[GFN1-xTB (tight binding)] ordered Mo0.5W0.5S2 (P-6m2, hexagonal), under biaxial strain of -1% in the (0001) plane (remark: doubtful: it relaxed to a cell whose proportions differ from the given one's by over 8%): energy relative to the unstrained cell = 2.367 meV/atom, mean in-plane stress, positive in tension = -2.226 GPa
[PET-OMat-S (machine-learned potential)] SnSb2Se2Te2 (R-3m, rhombohedral), under biaxial strain of -0.8% in the (0001) plane: energy relative to the unstrained cell = 0.904 meV/atom, mean in-plane stress, positive in tension = -0.590 GPa
[r²SCAN] Ga2AlSb3 (P3m1), +1% biaxial strain in the (10-10) plane: energy relative to the unstrained cell = 2.122 meV/atom, mean in-plane stress, positive in tension = 1.154 GPa
[Stillinger-Weber (force field)] W3S4Se2, sheet, +1.5% biaxial strain in its plane: energy relative to the unstrained cell = 6.120 meV/atom, mean in-plane stress, positive in tension = 2.155 N/m
[SevenNet-0 (machine-learned potential)] LaBiFe2O6 (R32, rhombohedral), (0001) plane strained biaxially by -2.4%, remaining dimensions unchanged: energy relative to the unstrained cell = 14.27 meV/atom, mean in-plane stress, positive in tension = -8.074 GPa
[rigid-ion Morse (force field)] SrCaCo2O4 (I4/mmm, tetragonal), (110) plane strained biaxially by +1.5%, remaining dimensions unchanged (remark: doubtful: it relaxed to a cell whose proportions differ from the given one's by over 8%): energy relative to the unstrained cell = 3.652 meV/atom, mean in-plane stress, positive in tension = 2.838 GPa
[GGA-PBEsol] AuAg3In (R3m, rhombohedral), under biaxial strain of -3% in the (0001) plane (remark: doubtful): energy relative to the unstrained cell = 18.77 meV/atom
[GGA-PBEsol] low cristobalite (silica), ε_[110] = -2%, uniaxial: energy relative to the unstrained cell = 0.815 meV/atom, uniaxial stress, positive in tension = -1.030 GPa